Simulation summary

DFT-r2SCAN predicts that YZnGa (P-3m1, #164) has a calculated density of 6.16 g/cm3, a signed distance to the hull of all other phases (positive above) of 55 meV per atom, a cohesive energy of 3.43 eV/atom and an electronic DOS g(E_F) of 0.21 per eV per atom.
r2SCAN+rVV10 gives AgSbI4 (P2/m, #10) a calculated density of 5.54 g/cm3, a signed distance to the hull of all other phases (positive above) of 20 meV per atom and a cohesive energy of 2.28 eV/atom.
DFT-r2SCAN predicts that LaLuSe3 (Pnma) has a calculated density of 6.65 g/cm3 and a cohesive energy of 5.40 eV/atom.
DFT-r2SCAN gives PdCuAl2 (Fm-3m, #225) a calculated density of 6.84 g/cm3, a cohesive energy of 4.36 eV/atom and an electronic DOS g(E_F) of 0.197 per eV per atom.
DFT-r2SCAN predicts that Li2Hg (P6/mmm, #191) has a calculated density of 6.94 g/cm3, a signed distance to the hull of all other phases (positive above) of 43 meV per atom, a cohesive energy of 1.49 eV/atom and an electronic DOS g(E_F) of 0.38 per eV per atom.
r2SCAN+rVV10 gives Ba2Ni2S (R-3m, #166) a calculated density of 5.54 g/cm3, a cohesive energy of 4.27 eV/atom and an electronic DOS g(E_F) of 0.076 per eV per atom.
DFT-r2SCAN gives ThCu2Ge2 (I4/mmm, #139) a calculated density of 9.55 g/cm3, a signed distance to the hull of all other phases (positive above) of -48 meV per atom, a cohesive energy of 4.81 eV/atom and an electronic DOS g(E_F) of 0.31 per eV per atom.
r2SCAN+rVV10 gives Th2ReTcAl2 (Cm, #8) a calculated density of 11.21 g/cm3, a signed distance to the hull of all other phases (positive above) of 41 meV per atom, a cohesive energy of 6.14 eV/atom and an electronic DOS g(E_F) of 0.74 per eV per atom.
r2SCAN+rVV10 gives sodium dithiophosphate (C2, #5) a calculated density of 2.24 g/cm3 and a cohesive energy of 4.04 eV/atom.
r2SCAN+rVV10 predicts that KCl3 (P21/c) has a calculated density of 2.18 g/cm3 and a cohesive energy of 2.47 eV/atom.
DFT-r2SCAN predicts that CaMg4Hg (Cmcm, #63) has a calculated density of 3.73 g/cm3, a signed distance to the hull of all other phases (positive above) of 40 meV per atom, a cohesive energy of 1.75 eV/atom and an electronic DOS g(E_F) of 0.47 per eV per atom.
DFT-PBEsol predicts that Ti2MoAl (Fm-3m, #225) has a calculated density of 5.84 g/cm3 and an electronic DOS g(E_F) of 0.79 per eV per atom.
r2SCAN+rVV10 predicts that Lu2Pd2Pb (Cmmm, #65) has a calculated density of 11.93 g/cm3, a cohesive energy of 5.06 eV/atom and an electronic DOS g(E_F) of 0.401 per eV per atom.
r2SCAN+rVV10 predicts that RbK2Hg3 (Cmcm) has a calculated density of 5.47 g/cm3, a signed distance to the hull of all other phases (positive above) of 15 meV per atom, a cohesive energy of 1.04 eV/atom and an electronic DOS g(E_F) of 0.60 per eV per atom.
DFT-r2SCAN predicts that Ca2SbO3(OH)3 (P31m, #157) has a calculated density of 3.47 g/cm3 and a cohesive energy of 4.53 eV/atom.
DFT-PBEsol predicts that Nd4Ti3O12 (R-3, #148) has a calculated density of 6.81 g/cm3.